First-principles data

an extra Sc atom in amorphous Si3N4, Fermi level at mid-gap by r2SCAN+rVV10 on r2SCAN geometries (remark: not checked against measurements; a learned potential made the glass; the guest binds to a flaw of the glass in some cells) => most stable charge state 1 e
Ge (Fd-3m), Bi_Ge at the 30° Shockley partial, Burgers vector 1/6⟨112⟩, line along ⟨110⟩, glide plane (111), core structure: glide set, with its core atoms paired along the line, one defect per 16.1 Å of line by HSE06 on r2SCAN geometries (remark: not checked against measurements; an electronic state is unsure) => most stable charge state (at the core, Fermi level at mid-gap) 1 e, most stable charge state (in the bulk, Fermi level at mid-gap) 1 e, transition level above the bulk valence band (+1/0, at the core) 0.49 eV
interstitial Cu in PSG, P/Si = 0.125, EF − E_VBM = Eg/2 by PBEsol on r2SCAN geometries (remark: not checked against measurements; the glass is a bond-switching model) => most stable charge state 1 e
additional cobalt atom in the amorphous GeSe₂ matrix, EF − E_VBM = Eg/2 by DD-PBE0 on r2SCAN geometries (remark: not checked against measurements; a learned potential made the glass; the guest binds to a flaw of the glass in some cells) => most stable charge state 0.00 e
an extra Sr atom in hydrogenated amorphous silicon carbonitride (SiCN:H) with 39% H, Fermi level at mid-gap by DD-PBE0 on r2SCAN geometries (remark: not checked against measurements; the glass is a bond-switching model; no lower charge was tried) => most stable charge state 0.00 e
Si (Fd-3m), Ti_Si at the 90° Shockley partial, Burgers vector 1/6⟨112⟩, line along ⟨110⟩, glide plane (111), core structure: glide set, with the double-period reconstruction, one defect per 15.4 Å of line by HSE06 on r2SCAN geometries (remark: not checked against measurements) => most stable charge state (at the core, Fermi level at mid-gap) 0.00 e, most stable charge state (in the bulk, Fermi level at mid-gap) 0.00 e, transition level above the bulk valence band (0/-1, at the core) 0.74 eV, transition level above the bulk valence band (0/-1, in the bulk) 0.96 eV
C (Fd-3m), O_C at the 90° Shockley partial, Burgers vector 1/6⟨112⟩, line along ⟨110⟩, glide plane (111), core structure: glide set, with the double-period reconstruction, one defect per 10.1 Å of line by HSE06 on r2SCAN geometries (remark: not checked against measurements) => most stable charge state (at the core, Fermi level at mid-gap) 0.00 e, most stable charge state (in the bulk, Fermi level at mid-gap) 0.00 e, transition level above the bulk valence band (+1/0, at the core) 1.18 eV, transition level above the bulk valence band (0/-1, at the core) 3.13 eV, transition level above the bulk valence band (+2/+1, in the bulk) 0.30 eV, transition level above the bulk valence band (+1/0, in the bulk) 2.06 eV
additional lithium atom in the amorphous LaAlO₃ matrix, EF − E_VBM = Eg/2 by PBEsol on r2SCAN geometries (remark: not checked against measurements; a learned potential made the glass) => most stable charge state 1 e
additional sodium atom in the amorphous Al₂SiO₅ matrix, EF − E_VBM = Eg/2 by r²SCAN (remark: not checked against measurements; a learned potential made the glass) => most stable charge state 1 e
Ge interstitial in hydrogenated amorphous silicon carbonitride (a-SiCN:H, 39 at.% H), EF − E_VBM = Eg/2 by r²SCAN (remark: not checked against measurements; the glass is a bond-switching model; no lower charge was tried) => most stable charge state 0.00 e
additional gallium atom in the amorphous InGaZnO₄ matrix, EF − E_VBM = Eg/2 by r2SCAN+rVV10 on r2SCAN geometries (remark: not checked against measurements; a learned potential made the glass) => most stable charge state 3 e
additional beryllium atom in the amorphous Si₃N₄ matrix, EF − E_VBM = Eg/2 by HSE06 on r2SCAN geometries (remark: not checked against measurements; a learned potential made the glass; no lower charge was tried; the guest binds to a flaw of the glass in some cells) => most stable charge state 2 e
additional ruthenium atom in the amorphous MgSiO₃ matrix, EF − E_VBM = Eg/2 by r2SCAN+rVV10 on r2SCAN geometries (remark: not checked against measurements; a learned potential made the glass) => most stable charge state 1 e
additional potassium atom in the amorphous LaAlO₃ matrix, EF − E_VBM = Eg/2 by HSE06 on r2SCAN geometries (remark: not checked against measurements; a learned potential made the glass) => most stable charge state 1 e
an extra Zn atom in silicon-rich hydrogenated amorphous silicon nitride (SiN:H) with 13% H, Fermi level at mid-gap by r2SCAN+rVV10 on r2SCAN geometries (remark: not checked against measurements; the glass is a bond-switching model; no lower charge was tried) => most stable charge state 0.00 e
single La atom inserted into the a-Si:H network at 10 at.% H, EF − E_VBM = Eg/2 by DD-PBE0 on r2SCAN geometries (remark: not checked against measurements; a learned potential made the glass) => most stable charge state 1 e